Calculated properties

Within transition-state theory with Eckart tunneling on PBE0-D3(BJ)//ωB97X-D3(BJ), the protonolysis reaction NbF$_{3}$I$_{2}$(g) + HI(g) → NbF$_{2}$I$_{3}$(g) + HF(g) (remark: the same calculation in ωB97M-V missed its lab check on rates) is found to have a log10 of the bimolecular rate constant in cm³/(molecule·s) at 100 °C (high-pressure limit) of -18.2, a log10 of the bimolecular rate constant in cm³/(molecule·s) at 200 °C (high-pressure limit) of -17.3, a log10 of the bimolecular rate constant in cm³/(molecule·s) at 300 °C (high-pressure limit) of -16.7 and a log10 of the bimolecular rate constant in cm³/(molecule·s) at 400 °C (high-pressure limit) of -16.2. the gas-phase abstraction AlH(CH3)2 + Br → AlH(CH2)(CH3) + HBr was studied in transition-state theory with Eckart tunneling on PBE0-D3(BJ)//ωB97X-D3(BJ) (remark: the pair may be trapped as a complex), where its log10 of the bimolecular rate constant in cm³/(molecule·s) at 100 °C (high-pressure limit) equals -14.5, its log10 of the bimolecular rate constant in cm³/(molecule·s) at 200 °C (high-pressure limit) equals -13.6, its log10 of the bimolecular rate constant in cm³/(molecule·s) at 300 °C (high-pressure limit) equals -13.0 and its log10 of the bimolecular rate constant in cm³/(molecule·s) at 400 °C (high-pressure limit) equals -12.6. Within transition-state theory with Eckart tunneling on PW6B95-D3(BJ)//ωB97X-D3(BJ), the gas-phase protolysis MoO2I2 + (CH3)2NNH2 → MoO2(CH3N(CH3)NH)I + HI (remark: the same calculation in ωB97M-V missed its lab check on rates) is found to have a log10 of the bimolecular rate constant in cm³/(molecule·s) at 100 °C (high-pressure limit) of -18.0, a log10 of the bimolecular rate constant in cm³/(molecule·s) at 200 °C (high-pressure limit) of -17.6, a log10 of the bimolecular rate constant in cm³/(molecule·s) at 300 °C (high-pressure limit) of -17.3 and a log10 of the bimolecular rate constant in cm³/(molecule·s) at 400 °C (high-pressure limit) of -17.1. Within transition-state theory with Eckart tunneling on r2SCAN-D4//ωB97X-D3(BJ), the gas-phase abstraction Ti(CH3)2Cp2 + CH3 → Ti(CH2)(CH3)Cp2 + CH4 (remark: not checked against measurements) is found to have a log10 of the bimolecular rate constant in cm³/(molecule·s) at 100 °C (high-pressure limit) of -15.9, a log10 of the bimolecular rate constant in cm³/(molecule·s) at 200 °C (high-pressure limit) of -15.4, a log10 of the bimolecular rate constant in cm³/(molecule·s) at 300 °C (high-pressure limit) of -15.0 and a log10 of the bimolecular rate constant in cm³/(molecule·s) at 400 °C (high-pressure limit) of -14.7. the gas-phase ligand exchange MoO2(acac)2 + AlCl3 → MoO2(acac)Cl + Al(acac)Cl2 (acac: acetylacetonate) was studied in transition-state theory with Eckart tunneling on ωB97M-V//ωB97X-D3(BJ) (remark: not checked against measurements; in ωB97M-V at 300 °C it's limited by collisions, so only an upper bound; part of the path wasn't followed, so the barrier may be higher; overstated, as the saddle lies below the reactants), where its log10 of the bimolecular rate constant in cm³/(molecule·s) at 100 °C (high-pressure limit) equals -9.6, its log10 of the bimolecular rate constant in cm³/(molecule·s) at 200 °C (high-pressure limit) equals -9.6, its log10 of the bimolecular rate constant in cm³/(molecule·s) at 300 °C (high-pressure limit) equals -9.6 and its log10 of the bimolecular rate constant in cm³/(molecule·s) at 400 °C (high-pressure limit) equals -9.6. the abstraction reaction SiH(CH$_{3}$)$_{3}$ + CH$_{3}$ → SiH(CH$_{2}$)(CH$_{3}$)$_{2}$ + CH$_{4}$ in the gas phase was studied in transition-state theory with Eckart tunneling on ωB97M-V//ωB97X-D3(BJ), where its log10 of the bimolecular rate constant in cm³/(molecule·s) at 100 °C (high-pressure limit) equals -18.8, its log10 of the bimolecular rate constant in cm³/(molecule·s) at 200 °C (high-pressure limit) equals -17.7, its log10 of the bimolecular rate constant in cm³/(molecule·s) at 300 °C (high-pressure limit) equals -16.8 and its log10 of the bimolecular rate constant in cm³/(molecule·s) at 400 °C (high-pressure limit) equals -16.2. Within transition-state theory with Eckart tunneling on PBE0-D3(BJ)//ωB97X-D3(BJ), the gas-phase ligand exchange Hf(N(CH3)2)3Cp + Si2H6 → HfH(N(CH3)2)2Cp + CH3N(CH3)SiH2SiH3 (remark: not checked against measurements) is found to have a log10 of the bimolecular rate constant in cm³/(molecule·s) at 100 °C (high-pressure limit) of -20.5, a log10 of the bimolecular rate constant in cm³/(molecule·s) at 200 °C (high-pressure limit) of -19.5, a log10 of the bimolecular rate constant in cm³/(molecule·s) at 300 °C (high-pressure limit) of -18.9 and a log10 of the bimolecular rate constant in cm³/(molecule·s) at 400 °C (high-pressure limit) of -18.4. Within transition-state theory with Eckart tunneling on r2SCAN-D4//ωB97X-D3(BJ), the gas-phase reaction Hf(N(CH3)2)3Cp + SiH(NH2)3 → HfH(N(CH3)2)3 + Si(NH2)3(cyclo[CHCHCHCHCH]) (second reactant: a molecular model of a hydride on nitride; surface modeled: silicon nitride) (remark: not checked against measurements; another of the model's groups binds in the highest saddle, which may lie too low) is found to have a log10 of the bimolecular rate constant in cm³/(molecule·s) at 100 °C (high-pressure limit) of -34.1, a log10 of the bimolecular rate constant in cm³/(molecule·s) at 200 °C (high-pressure limit) of -30.6, a log10 of the bimolecular rate constant in cm³/(molecule·s) at 300 °C (high-pressure limit) of -28.2 and a log10 of the bimolecular rate constant in cm³/(molecule·s) at 400 °C (high-pressure limit) of -26.5. Within transition-state theory with Eckart tunneling on PW6B95-D3(BJ)//ωB97X-D3(BJ), the gas-phase protolysis Al(CH$_{3}$CH(CH$_{3}$)O)(CH$_{3}$)$_{2}$ + CH$_{3}$CH$_{2}$OH → Al(CH$_{3}$CH(CH$_{3}$)O)(CH$_{3}$CH$_{2}$O)(CH$_{3}$) + CH$_{4}$ (remark: the same calculation in ωB97M-V missed its lab check on rates; overstated, as the saddle lies below the reactants) is found to have a log10 of the bimolecular rate constant in cm³/(molecule·s) at 100 °C (high-pressure limit) of -14.1, a log10 of the bimolecular rate constant in cm³/(molecule·s) at 200 °C (high-pressure limit) of -14.5, a log10 of the bimolecular rate constant in cm³/(molecule·s) at 300 °C (high-pressure limit) of -14.8 and a log10 of the bimolecular rate constant in cm³/(molecule·s) at 400 °C (high-pressure limit) of -14.9. the bimolecular gas-phase exchange MoH(O)$_{2}$Br + AlH$_{3}$ → MoH$_{2}$(O)$_{2}$ + AlH$_{2}$Br was studied in transition-state theory with Eckart tunneling on PBE0-D3(BJ)//ωB97X-D3(BJ) (remark: not checked against measurements; in ωB97M-V at 300 °C it's limited by collisions, so only an upper bound; overstated, as the saddle lies below the reactants; the pair may be trapped as a complex), where its log10 of the bimolecular rate constant in cm³/(molecule·s) at 100 °C (high-pressure limit) equals -9.4, its log10 of the bimolecular rate constant in cm³/(molecule·s) at 200 °C (high-pressure limit) equals -9.4, its log10 of the bimolecular rate constant in cm³/(molecule·s) at 300 °C (high-pressure limit) equals -9.4 and its log10 of the bimolecular rate constant in cm³/(molecule·s) at 400 °C (high-pressure limit) equals -9.3. the gas-phase reaction Ru(C2H5)Cp(CO)2 + Si(NH2)(OSiH3)3 → Ru(NH2)Cp(CO)2 + Si(OSiH3)3(CH2CH3) (second reactant: a molecular model of an amino group on oxide; surface modeled: silicon oxynitride) was studied in transition-state theory with Eckart tunneling on r2SCAN-D4//ωB97X-D3(BJ) (remark: not checked against measurements; part of the path wasn't followed, so the barrier may be higher), where its log10 of the bimolecular rate constant in cm³/(molecule·s) at 100 °C (high-pressure limit) equals -54.2, its log10 of the bimolecular rate constant in cm³/(molecule·s) at 200 °C (high-pressure limit) equals -46.6, its log10 of the bimolecular rate constant in cm³/(molecule·s) at 300 °C (high-pressure limit) equals -41.6 and its log10 of the bimolecular rate constant in cm³/(molecule·s) at 400 °C (high-pressure limit) equals -38.1. Within transition-state theory with Eckart tunneling on ωB97M-V//ωB97X-D3(BJ), the bimolecular gas-phase exchange SiCl(CH$_{3}$)$_{3}$ + GeH$_{4}$ → SiHCl(CH$_{3}$)$_{2}$ + GeH$_{3}$CH$_{3}$ (remark: not checked against measurements) is found to have a log10 of the bimolecular rate constant in cm³/(molecule·s) at 100 °C (high-pressure limit) of -58.4, a log10 of the bimolecular rate constant in cm³/(molecule·s) at 200 °C (high-pressure limit) of -49.0, a log10 of the bimolecular rate constant in cm³/(molecule·s) at 300 °C (high-pressure limit) of -42.8 and a log10 of the bimolecular rate constant in cm³/(molecule·s) at 400 °C (high-pressure limit) of -38.5.